We ran HISS on oxygen vacancy (V_O) close to the interface between amorphous SiO2 and amorphous InGaZnO4 (model 2) (3.4 Å deep in the a-InGaZnO4 layer measured from interface 2, bonded to 1 Ga, 1 In and 1 Zn) (remark: one site in one model; a metastable level in HSE06; the glass itself may hold the carrier; includes a wider rearrangement of the stack; a lower structure may be missing; the same calculation in HSE06 missed its lab check) and found that its ε(+2/+1) − E_VBM, a-InGaZnO4 is 3.03 eV.